Computed values

Crystal, System, Theory, Remark, "Binding energy of the Ir 4f7/2 photoemission line (zero at the Fermi level, calibrated using one measured line) [eV]", XPS chemical shift of Ir 4f7/2 from the substrate component [eV], ΔBE_initial(Ir 4f7/2) vs. substrate peak [eV], Final-state contribution to the Ir 4f7/2 core-level shift relative to the substrate peak [eV]
clean (111) surface of iridium, "surface Ir atom (bonded to 9 Ir, and to Se of the adsorbate; 0.1 Å above the adsorbate-free surface's top heavy atom; one of 2 alike) beside reacted H2Se (split into Se (on Ir) and 2 × H (on Ir)), coverage 0.98 per nm²", r2SCAN ΔSCF on r2SCAN+rVV10 geometries, "its lab check passed, but had no case like this; other products may be lower", 60.52, -0.29, -0.34, 0.05